Computed values

Al3Ti in I4/mmm, substrate-free layer, 1.83 nm thick, parallel to the (101) plane, D0₂₂ phase, N = 21 layers, Al-terminated both sides, cut at 0.87 Å above the next Al layer, 300 K, j ∥ [010] / DFT (r2SCAN) (remark: not checked against measurements) / ballistic electrical conductance per unit transverse length: 10.1 G₀/nm / ballistic electrical conductance divided by cross-section area: 0.427 ×10¹⁵ S/m² / ballistic G/A as a fraction of the bulk value: 0.775 / σ/σ_bulk in the constant relaxation time approximation with τ = τ_bulk: 0.633
Ni in Fm-3m, free-standing 1.84 nm thick (110) film, 15 atomic layers, 300 K, current along [001] / DFT-PBEsol (remark: not checked against measurements) / ballistic electrical conductance per unit transverse length: 31.8 G₀/nm / ballistic electrical conductance divided by cross-section area: 1.34 ×10¹⁵ S/m² / ballistic G/A as a fraction of the bulk value: 0.691 / σ/σ_bulk in the constant relaxation time approximation with τ = τ_bulk: 0.630 / percentage of ballistic conductance carried by majority-spin electrons: 33 %
Ti in P63/mmc, substrate-free layer, 5.1 nm thick, parallel to the (0001) plane, 22-layer slab at 300 K, current in the [11-20] direction / RPBE on rescaled r2SCAN geometries (remark: not checked against measurements; functionals differ widely on its moments) / ballistic conductance per unit width for a Fermi level shift of -0.2 eV: 36.7 G₀/nm / ballistic conductance per unit width for a Fermi level shift of -0.1 eV: 36.9 G₀/nm / ballistic conductance per unit width for a Fermi level shift of +0.1 eV: 49.8 G₀/nm / ballistic conductance per unit width for a Fermi level shift of +0.2 eV: 67.8 G₀/nm
OsAl in Pm-3m, free-standing 1.05 nm thick (100) film, 7 atomic layers, both faces Al-terminated, 300 K, current along [011] / RPBE on rescaled r2SCAN geometries (remark: not checked against measurements) / ballistic conductance per unit width for a Fermi level shift of -0.2 eV: 12.9 G₀/nm / ballistic conductance per unit width for a Fermi level shift of -0.1 eV: 12.9 G₀/nm / ballistic conductance per unit width for a Fermi level shift of +0.1 eV: 10.1 G₀/nm / ballistic conductance per unit width for a Fermi level shift of +0.2 eV: 7.71 G₀/nm